Simulation summary

SrMg4La5 (P4/mmm), neutral Mg-on-La antisite (13-fold site), 40-atom cell, from the pure elements by PET-MAD-S 1.6 (machine-learned potential) -> ΔEf 0.2 eV
Cd4HgS2Se3 (P1), neutral Se-on-S antisite (next to 4 Cd), 30-atom cell, from the pure elements by LDA (remark: doubtful: it includes the strain energy of another functional's geometry) -> ΔEf 0.1 eV
Ti₃Ta₄NbC₄ (P3m1, trigonal), neutral Ti_{Ta} (site 3 of 4), 48-atom cell, from the pure elements by HSE06 (remark: doubtful: it includes the strain energy of another functional's geometry) -> ΔEf 0.0 eV
Sr₂AgZn (P4/mmm, tetragonal), neutral Agᵢ, 32-atom cell, from the pure elements by MACE-MPA-0 (machine-learned potential) -> ΔEf 0.7 eV